Simulation summary

r2SCAN+rVV10 predicts that Lu2ZnSe4 (Fd-3m) has a minimum Zn–Se interatomic distance of 2.47 Å and a minimum Lu–Se interatomic distance of 2.78 Å.

DFT (r2SCAN) gives Cu2SF (No. 166) a minimum Cu–F interatomic distance of 1.90 Å and a minimum Cu–S interatomic distance of 2.31 Å.

DFT (r2SCAN) gives Ta2Ni7 (C2/m) a NN Ni–Ni separation of 2.26 Å and a minimum Ta–Ni interatomic distance of 2.63 Å.

r2SCAN+rVV10 gives Sr3SnBi4 (No. 31) a minimum Sn–Bi interatomic distance of 3.02 Å, a NN Bi–Bi separation of 3.26 Å and a minimum Sr–Bi interatomic distance of 3.43 Å.

DFT (r2SCAN) predicts that AgCu2IrCl8 (No. 2) has a minimum Cu–Cl interatomic distance of 2.22 Å, a minimum Ir–Cl interatomic distance of 2.34 Å and a minimum Ag–Cl interatomic distance of 2.53 Å.

r2SCAN+U+rVV10 predicts that K3NaMn2Cl9 (No. 164) has a minimum Mn–Cl interatomic distance of 2.38 Å, a minimum Na–Cl interatomic distance of 2.62 Å and a minimum K–Cl interatomic distance of 3.48 Å.

DFT (r2SCAN) predicts that Ag14AlSn (No. 38) has a NN Ag–Ag separation of 2.86 Å, a minimum Ag–Al interatomic distance of 2.88 Å and a minimum Ag–Sn interatomic distance of 2.91 Å.

r2SCAN+rVV10 gives NaSn2Cl5 (No. 58) a minimum Sn–Cl interatomic distance of 2.56 Å and a minimum Na–Cl interatomic distance of 2.77 Å.